Calculations on Mn2FeO3 (P2/m) (-0.75% isotropic strain within the (001) plane) with PBE yield a largest Mn–ligand distance in the first coordination shell of 2.217 Å and an out-of-plane strain ε⊥ for the (001) orientation of 0.688 %. Calculations on MnTe (P63/mmc) (+2.25% shear strain between [0001] and [1-100]) with PBEsol (remark: doubtful) yield a largest Mn–ligand distance in the first coordination shell of 3.120 Å. Calculations on MnFe2Pd4Ni5 (Pmm2) (+1.2% isotropic strain within the (100) plane) with PBEsol yield a largest Mn–ligand distance in the first coordination shell of 2.795 Å and an out-of-plane strain ε⊥ for the (100) orientation of -1.392 %. With PBEsol, we obtain for MnFePtCo (Pmmm) (-0.5% isotropic strain within the (100) plane) a largest Mn–ligand distance in the first coordination shell of 2.573 Å. Calculations on MnOF (Pnma) (-0.5% isotropic strain within the (100) plane) with rev-vdW-DF2 yield a largest Mn–ligand distance in the first coordination shell of 2.095 Å and an out-of-plane strain ε⊥ for the (100) orientation of 0.488 %. With PBE, we obtain for Mn2FeGe (Ama2) a largest Mn–ligand distance in the first coordination shell of 2.678 Å. Calculations on MnFePtPd (Cmmm) (+2% isotropic strain within the (001) plane) with PBEsol yield a largest Mn–ligand distance in the first coordination shell of 2.757 Å and an out-of-plane strain ε⊥ for the (001) orientation of -1.126 %. With PBEsol, we obtain for Mn2CoO3 (Immm) a largest Mn–ligand distance in the first coordination shell of 2.144 Å.